Formula; Space group; Case; Functional; Result
Ti-Co-Al compound TiCo₆Al₆; Immm; -; PBEsol+DMFT; "largest lasting moment of a d shell in the paramagnet 0.424 μB; largest instantaneous moment of a d shell 1.682 μB; mass enhancement of the quasiparticles 1.567"
Mn-Rh-Cu compound MnRhCu₆; Fmmm; -; PBEsol+DMFT; "largest lasting moment of a d shell in the paramagnet 3.647 μB; largest instantaneous moment of a d shell 3.770 μB"
Mn2Ga2Si; P-3m1; -3% biaxial strain in the (0001) plane; PBEsol+DMFT; "largest lasting moment of a d shell in the paramagnet 1.227 μB; largest instantaneous moment of a d shell 2.221 μB; mass enhancement of the quasiparticles 2.636"
Mn-Ni-Al compound MnNi₂Al₄; R3̄m; -; PBEsol+DMFT; "largest lasting moment of a d shell in the paramagnet 1.834 μB; largest instantaneous moment of a d shell 2.485 μB; mass enhancement of the quasiparticles 3.005"
Ti-Rh-Co-Cd compound TiRhCoCd; I4̄m2; lattice parameters set to TiRhCoIn values; PBEsol+DMFT; "largest lasting moment of a d shell in the paramagnet 0.178 μB; largest instantaneous moment of a d shell 1.597 μB; mass enhancement of the quasiparticles 1.356"
TaMo2N3; R32; -; PBEsol+DMFT; "largest lasting moment of a d shell in the paramagnet 0.146 μB; largest instantaneous moment of a d shell 1.684 μB; mass enhancement of the quasiparticles 1.108"
Mn-Au-Sn compound MnAu₂Sn; Fm3̄m; uniaxial strain ε = -0.75% along [111]; PBEsol+DMFT; "largest lasting moment of a d shell in the paramagnet 3.792 μB; largest instantaneous moment of a d shell 3.875 μB"
L10 PtCo; -; uniaxially strained by +1% along [001], zero transverse strain; PBEsol+DMFT; "largest lasting moment of a d shell in the paramagnet 1.288 μB; largest instantaneous moment of a d shell 1.806 μB; mass enhancement of the quasiparticles 2.900"